DFT results

| Formula | Space group | System | Method | Remark | Energy of formation [eV] |
|---|---|---|---|---|---|
| CaTi4O8 | R-3m | neutral Ti vacancy (site 1 of 2), 26-atom cell, from the pure elements | hybrid DFT (HSE06) | doubtful: it includes the strain energy of another functional's geometry | 7.36 |
| Zn2GeSiN4 | Pm | neutral Si antisite on the Ge site (Si_{Ge}), 32-atom supercell, referenced to the pure elements | optB88-vdW | doubtful: it includes the strain energy of another functional's geometry | -2.34 |
| Ca2ZnGa7 | P-4m2 | neutral Ga antisite on the Ca site (Ga_{Ca}), 30-atom supercell, referenced to the pure elements | hybrid DFT (HSE06) | doubtful: it includes the strain energy of another functional's geometry | 2.51 |
| Ni5Sn | R32 | neutral Sn antisite on the Ni site (Sn_{Ni}) (next to 10 Ni and 2 Sn), 24-atom cell, Ni-rich growth conditions | DFT-PBEsol | - | 0.68 |
| SnSi3 | P-4m2 | neutral Sn-on-Si antisite (site 3 of 5), 24-atom cell, Sn-rich | PET-OMat-S (machine-learned potential) | - | 0.51 |
| In7GaTe3Se5 | P3m1 | neutral vacancy on the In sublattice (V_{In}) (site 2 of 7), 48-atom supercell, referenced to the pure elements | SevenNet-0 (machine-learned potential) | doubtful: it includes the strain energy of another functional's geometry | 0.73 |
| Ge2Sb4STe7 | Cm | neutral vacancy on the Te sublattice (V_{Te}) (site 3 of 7), 42-atom supercell, referenced to the pure elements | mBEEF | doubtful: it includes the strain energy of another functional's geometry | 1.08 |
| RhCo2Pt | P4/mmm | neutral vacancy on the Pt sublattice (V_{Pt}), 32-atom supercell, referenced to the pure elements | r2SCAN+rVV10 | doubtful: it includes the strain energy of another functional's geometry | 2.34 |
| Y8As4PSe3 | R-3m | neutral Se antisite on the As site (Se_{As}) (site 2 of 2), 32-atom supercell, referenced to the pure elements | r2SCAN+D3(BJ)-ATM | - | -0.35 |
| Sr5Al6 | P-6m2 | neutral vacancy on the Sr sublattice (V_{Sr}) (16-fold site), 33-atom cell, Al-rich growth conditions | DFT-PBEsol | - | 1.08 |
| Ca2Pt3Zn | R-3m | neutral Zn vacancy, 24-atom cell, from the pure elements | DFT (r2SCAN) | - | 1.82 |
| LaIr3Ni2 | P6/mmm | neutral Ir antisite on the Ni site (Ir_{Ni}), 36-atom supercell, referenced to the pure elements | PET-OMat-S (machine-learned potential) | - | 0.43 |
| BaIr2GaSn | P4/nmm | neutral Sn antisite on the Ir site (Sn_{Ir}) (4-fold site), 30-atom supercell, referenced to the pure elements | DFT-PBEsol | - | 0.79 |
| La2Pd4Ga3Si | C222 | neutral vacancy on the Pd sublattice (V_{Pd}) (site 3 of 3), 30-atom supercell, referenced to the pure elements | hybrid DFT (HSE06) | doubtful: it includes the strain energy of another functional's geometry | 2.24 |
| K3Mn2O8 | R-3m | neutral vacancy on the K sublattice (V_{K}) (6-fold site), 26-atom supercell, referenced to the pure elements | BEEF-vdW | doubtful: it includes the strain energy of another functional's geometry | 3.77 |
| Zr2Ta2WC5 | Cm | neutral C vacancy (site 3 of 5), 30-atom cell, from the pure elements | hybrid DFT (HSE06) | doubtful: it includes the strain energy of another functional's geometry | 0.85 |
| HfZrTaS6 | P312 | neutral Hf interstitial, 27-atom cell, from the pure elements | r2SCAN+D3(BJ) | - | -2.12 |
| LaTl5S4 | P-1 | neutral O interstitial (O_{i}), 30-atom supercell, referenced to the pure elements | MACE-MPA-0 (machine-learned potential) | - | -0.65 |
| In5NAs4 | I-4 | neutral H interstitial, 30-atom cell, from the pure elements | DFT-PBEsol | - | 0.51 |
| Ba2MgAl7 | P-4m2 | neutral Ba vacancy, 30-atom cell, from the pure elements | DFT-PBEsol | - | 3.43 |
| Zr2TiGe2 | P4/mbm | neutral vacancy on the Zr sublattice (V_{Zr}), 30-atom supercell, referenced to the pure elements | DFT (r2SCAN) | - | 3.62 |
| Y8As3Te4Se | R-3m | neutral interstitial Y (Y_{i}), 32-atom supercell, referenced to the pure elements | MACE-MPA-0 (machine-learned potential) | - | 4.45 |
| Fe7Rh | R-3m | neutral vacancy on the Fe sublattice (V_{Fe}) (next to 13 Fe and 1 Rh), 32-atom cell, Fe-rich growth conditions | DFT (r2SCAN) | - | 2.15 |
| Fr2ZnTe2 | C2/c | neutral Zn vacancy, 30-atom cell, from the pure elements | DFT-PBEsol | - | 2.67 |